Formula; Symmetry; Method; Heat of formation [eV per atom]
Pt7FeSi2; I4/mmm, No. 139; PBEsol; -0.5